{"compound": "sodium tetrahydroxocuprate(II)", "space_group": "Pna21, no. 33", "method": "DFT-r2SCAN", "spontaneous electric polarisation (Ps) [μC/cm2]": 0.5, "upper limit of the energy barrier to polarisation reversal [meV atom⁻¹]": 12.4, "potential-well depth of the polar phase (upper limit) [meV atom⁻¹]": 12.4, "total-energy difference E(nonpolar reference) − E(polar) [meV atom⁻¹]": 12.4}
{"compound": "orthorhombic Ag2SO4", "space_group": "Fddd", "method": "DFT-r2SCAN", "spontaneous electric polarisation (Ps) [μC/cm2]": 0.0}
{"compound": "tungsten(VI) dichloride dioxide", "space_group": "Pmc21, no. 26", "method": "r2SCAN+rVV10", "spontaneous electric polarisation (Ps) [μC/cm2]": 22.8, "upper limit of the energy barrier to polarisation reversal [meV atom⁻¹]": 5.0, "potential-well depth of the polar phase (upper limit) [meV atom⁻¹]": 5.0, "upper bound on the ideal switching field [MV/cm]": 2.3, "total-energy difference E(nonpolar reference) − E(polar) [meV atom⁻¹]": 5.0}
{"compound": "BiAsS3", "space_group": "Pnma, no. 62", "method": "r2SCAN+rVV10", "spontaneous electric polarisation (Ps) [μC/cm2]": 0.0}
{"compound": "SrCaZnSbP", "space_group": "Cmc21, no. 36", "method": "r2SCAN+rVV10", "spontaneous electric polarisation (Ps) [μC/cm2]": 36.2, "upper limit of the energy barrier to polarisation reversal [meV atom⁻¹]": 116, "potential-well depth of the polar phase (upper limit) [meV atom⁻¹]": 80.8, "upper bound on the ideal switching field [MV/cm]": 56.5, "total-energy difference E(nonpolar reference) − E(polar) [meV atom⁻¹]": 80.8}
{"compound": "Ba5P2OS", "space_group": "Cmc21", "method": "r2SCAN+rVV10", "spontaneous electric polarisation (Ps) [μC/cm2]": 21.0, "upper limit of the energy barrier to polarisation reversal [meV atom⁻¹]": 44.6, "potential-well depth of the polar phase (upper limit) [meV atom⁻¹]": 44.6, "upper bound on the ideal switching field [MV/cm]": 28.4, "total-energy difference E(nonpolar reference) − E(polar) [meV atom⁻¹]": 44.6}
{"compound": "Mg2ZnO3", "space_group": "Cmc21, no. 36", "method": "DFT-r2SCAN", "spontaneous electric polarisation (Ps) [μC/cm2]": 79.1, "upper limit of the energy barrier to polarisation reversal [meV atom⁻¹]": 29.7, "potential-well depth of the polar phase (upper limit) [meV atom⁻¹]": -9.5, "upper bound on the ideal switching field [MV/cm]": 15.1, "total-energy difference E(nonpolar reference) − E(polar) [meV atom⁻¹]": -9.5}
{"compound": "praseodymium titanate", "space_group": "P21, no. 4", "method": "DFT-r2SCAN", "remark": "4f levels left out", "spontaneous electric polarisation (Ps) [μC/cm2]": 25.5, "upper limit of the energy barrier to polarisation reversal [meV atom⁻¹]": 13.3, "potential-well depth of the polar phase (upper limit) [meV atom⁻¹]": 10.4, "upper bound on the ideal switching field [MV/cm]": 22.1, "total-energy difference E(nonpolar reference) − E(polar) [meV atom⁻¹]": 10.4}